We ran the study of adsorption in BEEF-vdW (on RPBE's structures) on a CaNbN₂(001) slab (I4₁/amd, No. 141) (slab: large) and found that its spread of the adsorption energy of O over BEEF-vdW's ensemble is 0.26 eV.
We ran r2SCAN on PbGd₂O₂ (I4/mmm, No. 139) and found that its shear modulus is 34 GPa and its Young's modulus is 85 GPa.
When the (101) surface of Fe2CoAl4 (I4/mmm) is calculated with r2SCAN, the surface energy is 1.69 J/m².
We ran r2SCAN+rVV10 on the (001) surface of V3C2 (Cmcm) and found that its work function is 4.02 eV.
When a PrPdSb₂(102) slab (P4/nmm, No. 129) is calculated with r2SCAN, the surface energy is 0.77 J/m².
We ran r2SCAN on half-Heusler LaPtBi (F4̄3m, No. 216) and found that its volume is 27.8 Å³ per atom.
We ran r2SCAN on lithium niobate-type MgGeO₃ and found that its shear modulus is 119 GPa and its Young's modulus is 300 GPa.
When MgHgF4 (Cmc21) is calculated with r2SCAN+rVV10, the density is 6.74 g/cm³, the energy above competing phases is 54 meV/atom and the cohesive energy is 3.71 eV/atom.
When the neutral point defect V_{Ag} in Ag₃SbS₄ (Pmn2₁, No. 31) is calculated with r2SCAN, the change of the net moment by a vacancy is 0.00 μB.
We ran r2SCAN on NdScGe (I4/mmm, No. 139) and found that its energy of formation is -0.84 eV per atom.
When the (110) surface of La(CN2)F (Cmcm) is calculated with r2SCAN+rVV10, the surface energy is 0.89 J/m².
We ran RPBE on a FeCo₆(0001) slab (R3̄, No. 148) (slab: large) and found that its adsorption energy of C by RPBE is 2.12 eV, its adsorption energy of O by RPBE is -0.11 eV and its adsorption energy of C less that of O by RPBE is 2.23 eV.
When a Zr₂Fe₃Si(101̄2) slab (P6₃/mmc, No. 194) (slab: large) is calculated with learned potential, on a structure that it relaxed and DFT didn't, the adsorption energy of COOH by a learned potential, on a structure that it relaxed and DFT didn't is -2.10 eV, the adsorption energy of HCOO by a learned potential, on a structure that it relaxed and DFT didn't is -3.57 eV and the adsorption energy of COOH less that of HCOO by a learned potential, on a structure that it relaxed and DFT didn't is 1.467 eV.
When Zr2CTe (P63/mmc) is calculated with r2SCAN, the surface energy of the lowest termination of the easiest face is 0.92 J/m² and the work function of the lowest termination of the easiest face is 5.15 eV.
When ScGeSe (P4/nmm, No. 129) is calculated with r2SCAN, the volume is 19.6 Å³ per atom.
We ran r2SCAN on the (30-31) surface of Ti6ZnSn (P-6m2) and found that its surface energy is 1.79 J/m².
We ran r2SCAN on SmCu₂Ga₂ (P4/nmm, No. 129) (remark: 4f levels left out) and found that its theoretical band gap is 0.00 eV.
When BiSbTe3 (P2/m) is calculated with rev-vdW-DF2, the volume is 33.9 Å³ per atom.
We ran r2SCAN on CdGa₄Sb₄Te (R3m, No. 160) and found that its volume is 30.0 Å³ per atom.
We ran r2SCAN on RuIr₃O₈ (Immm, No. 71) and found that its elongation of the equilibrium shape is 1.03, its flatness of the equilibrium shape is 1.02, its share of the equilibrium shape on its main form of face is 49 %, its mean surface energy of the equilibrium shape is 1.804 J/m², its formation energy of a 5 nm particle is -0.860 eV per atom and its sphericity of the equilibrium shape is 0.91.
We ran a hydrogen-like model (on r2SCAN+rVV10's band mass) on Pb on Sb's site in Sb2Se2S (R-3m) (remark: a hydrogen-like estimate) and found that its defect's acceptor level, above the valence-band top is 0.00 eV and its defect's deepest level, from the nearer band edge is 0.00 eV.
When 2H-CdI₂ is calculated with r2SCAN+rVV10, without spin-orbit coupling, averaged at 300 K, over all directions, the mean hole mass is 0.91 mₑ.
When ordered Mg₀.₂₅Hg₀.₂₅Zn₀.₅Se (I4̄2m, No. 121) is calculated with r2SCAN, the net moment is 0.00 μB per atom.
We ran r2SCAN on a Li₃PdCu₃(112̄0) slab (P6₃/m, No. 176) and found that its surface energy is 0.97 J/m².